{"compound": "zinc blende gallium(III) phosphide", "space_group": "F4̄3m, cubic", "system": "Cu dopant on a Ga site, charge -1, spin 1/2, about C1 symmetry, nucleus: Ga with 4 P at 2.34 to 2.37 Å, 3.87 Å from the atom with the most spin", "method": "HSE06", "remark": "the isotropic part lacks core polarization", "⁶⁹Ga A-tensor eigenvalue of least magnitude [MHz]": -31.0, "intermediate-magnitude principal value of the ⁶⁹Ga hyperfine tensor [MHz]": -31.6, "gallium-69 hyperfine parameter along the principal axis of strongest coupling [MHz]": -33.1}
{"compound": "Mo grain-boundary diffusion in the Σ = 11 (113)[11̄0] symmetric tilt GB of FCC Ir", "method": "RPBE", "remark": "the same calculation in r2SCAN missed its lab check", "Q along [11̄0] (formation + migration) [eV]": 2.64, "Q along [332̄] (formation + migration) [eV]": 3.87, "activation energy in the easiest direction minus the bulk value [eV]": -1.73, "Qgb − Qv + E_seg (minimum over directions, E_seg < 0 for segregation) [eV]": -1.77}